{"compound": "HfO2", "space_group": "Pca21, No. 29", "system": "(C_O–Ta_Hf) defect complex, charge 0, spin 1/2, on the O site with 3 Hf at a mean 2.10 Å, about C1 symmetry, nucleus: O with 4 Hf at 2.13 to 2.25 Å, 2.83 Å from the atom with the most spin", "method": "HSE06", "remark": "this charge is never the stable one; the electron may be partly the host's own", "p contribution to the site's PAW-sphere spin magnetisation [electrons]": 0.016}
{"compound": "breaking of the Sc-O bond in a cluster model of Sc2O3, ScF2(H2O)-OSc(OH)2(H2O), on reaction with H3PO4 in the aqueous phase", "system": "with 3 extra explicit water molecules and 1 M etchant, route where the new group first attaches to the metal", "method": "ωB97M-V/SMD//B3LYP-D4", "remark": "this method missed its lab check; the metal has fewer neighbors than in many solids, so may react far more easily than its film; the metal may hold too few waters; ωB97M-V's barriers on metals are below measured ones; forms with a further bridge, which can be much lower, were left out", "contribution of the gas-phase electronic energy to Δ‡G at T = 25 °C [kJ/mol]": 6.9, "implicit solvation contribution to the free energy barrier at 25 °C [kJ/mol]": 34.7, "ZPE contribution to ΔG‡ at 25 °C [kJ/mol]": 0.4, "thermal enthalpy correction to ΔG‡ (excluding ZPE) at 25 °C [kJ/mol]": -4.8, "−TΔS contribution to ΔG‡ at 25 °C [kJ/mol]": 9.1}
{"compound": "diamond cubic Si", "space_group": "Fd-3m", "system": "Au on Si's site next to interstitial Si, net spin 0 μB at charge +1 and 1 μB at charge 0", "method": "DD-r2SCAN", "remark": "it has rearranged away from the named sites; one charge is never the lowest (negative U); other motions may carry the capture; one vibration describes it poorly; from an extrapolated curve; such barriers missed their lab check, and real ones can be far lower", "hole capture barrier from Marcus theory (initial charge state 0) [eV]": 0.90}
{"compound": "[Hf(C2H2O3)(OH)4]2− in water", "system": "octahedral, singlet, ligand bound by 1 alcohol O and 1 carboxyl O; ligand, in any protonation state: glycolate", "method": "ωB97M-V/SMD//B3LYP-D4 with 12 explicit outer waters", "summed IAO partial charge of the outer waters [e]": -0.70}